alpha-lithium oxide by HSE06 → calculated least direct gap 7.16 eV
orthorhombic silicon diselenide by HSE06 → calculated least direct gap 2.86 eV
Ca₄Fe₉O₁₇ (space group P1) by r2SCAN+U → calculated least direct gap 0.56 eV
CaIn₂SnN₄ (space group I4̄2m) by HSE06 → calculated least direct gap 1.44 eV
h-yttrium indium oxide by HSE06 → calculated least direct gap 3.90 eV
Cs₂Ba₂O₃ (space group R3̄m) by HSE06 → calculated least direct gap 2.92 eV
α-germanium telluride by HSE06 → calculated least direct gap 1.08 eV, calculated band gap with spin-orbit coupling 0.66 eV; vs expt.: optical gap = 0.5 eV
FeZrTaO₆ (space group P4₂nm) by r2SCAN+U → calculated least direct gap 2.62 eV
BaSrSiSe₄ (space group P2₁/m) by HSE06 → calculated least direct gap 3.08 eV
NiGeO2 (space group Pnma) by HSE06 → calculated least direct gap 3.19 eV, density 4.61 g/cm³, energy above competing phases 188 meV/atom
Sr₅Bi₂Te₂S₆ (space group P3̄m1) by HSE06 → calculated least direct gap 1.60 eV
Zr₃Pd₄Sb₄ (space group I4̄2m) by r2SCANh → calculated least direct gap 1.50 eV, density 7.88 g/cm³, energy above competing phases -98 meV/atom
CaLu₂Te₄ (space group P2/m) by HSE06 → calculated least direct gap 1.22 eV
SrLa2Y2O7 (space group Cmcm) by HSE06 → calculated least direct gap 5.32 eV, density 5.68 g/cm³
Sr2YOsO6 (space group P4/mnc) by HSE06 → calculated least direct gap 2.45 eV
Ba₂LaRuO₆ (space group C2/m) by HSE06 → calculated least direct gap 2.55 eV
ordered Sr₀.₅Ca₀.₅P (space group P6̄2m) by HSE06 → calculated least direct gap 1.83 eV
Ba₃MgO₄ (space group Amm2) by HSE06 → calculated least direct gap 2.81 eV
MgAlH5 (space group C2221) by HSE06 → calculated least direct gap 4.62 eV
Mg₂ZnAs₂ (space group P3m1) by HSE06 → calculated least direct gap 1.43 eV
Ba₂CaO₃ (space group Fddd) by HSE06 → calculated least direct gap 3.51 eV
Mg₃MnTe₄ (space group P4̄m2) by HSE06 → calculated least direct gap 3.28 eV, calculated band gap with spin-orbit coupling 3.08 eV
YCuTe2 (space group P3m1) by HSE06 → calculated least direct gap 2.13 eV
orthorhombic carnegieite NaAlSiO₄ by HSE06 → calculated least direct gap 6.59 eV
Sr2Sc2O5 (space group Ima2) by HSE06 → calculated least direct gap 4.71 eV, calculated band gap with spin-orbit coupling 4.71 eV
cubic perovskite barium zirconate by HSE06 → calculated least direct gap 4.98 eV, density 6.23 g/cm³, energy above competing phases -48 meV/atom; vs expt.: smallest direct gap = 5.3 eV (cubic perovskite, Gamma-Gamma), density = 6.26 g/cm³ (cubic, theoretical density)
half-Heusler LiMgSb by HSE06 → calculated least direct gap 2.47 eV, calculated band gap with spin-orbit coupling 1.45 eV
Sc₂Se₂S (space group C2/m) by HSE06 → calculated least direct gap 2.33 eV, calculated band gap with spin-orbit coupling 1.33 eV
Zn₃Al₂S₆ (space group R3) by HSE06 → calculated least direct gap 3.71 eV, density 3.17 g/cm³, energy above competing phases 30 meV/atom
Y₂OSe₂ (space group C2/m) by HSE06 → calculated least direct gap 3.02 eV
Cu₂MgSnTe₄ (space group I4̄2m) by HSE06 → calculated least direct gap 0.83 eV, calculated band gap with spin-orbit coupling 0.61 eV
AgPbF6 (space group P-1) by HSE06 → calculated least direct gap 2.63 eV